Calculated properties

crystal	case	theory	remark	result
α-quartz SiO2(10-10) with 7.6 vicinal silanols per nm²	etch step (*O)2SiF2 + Cl2(g) → (*O)SiClF2 + *OCl (Cl2 breaking the Si-O back bond; once the site has reacted with 1 HF), 1.31 nm² supercell	transition-state theory on HSE06-D3(BJ)//r2SCAN+rVV10	r2SCAN+rVV10 missed its lab check on barriers; a lower path may exist	log10(r/s⁻¹) for barrier crossing per vacant site from the gas at 1 Torr and 25 °C -50.2; log10(r/s⁻¹) for barrier crossing per vacant site from the gas at 1 Torr and 250 °C -27.7; log10(r/s⁻¹) for barrier crossing per vacant site from the gas at 1 Torr and 600 °C -15.7; log₁₀[k(25 °C)/s⁻¹] for reaction from the adsorbed complex -45.2; log₁₀[k(250 °C)/s⁻¹] for reaction from the adsorbed complex -20.7; log₁₀[k(600 °C)/s⁻¹] for reaction from the adsorbed complex -7.7
GaAs	Ga–O defect pair (GaAs–OAs), charge 0, spin 1/2, about C1 symmetry, nucleus: Ga with 3 As at 2.44 to 2.49 Å and 1 Ga at 2.50 Å, 2.5 Å from the atom with the most spin	HSE	-	integrated spin magnetization in the atom's Voronoi volume 0.194 electrons; net s-electron spin within the atom's projector augmented-wave sphere 0.033 electrons; p-orbital spin population in the atom's PAW sphere 0.142 electrons; d-orbital spin population in the atom's PAW sphere 0.010 electrons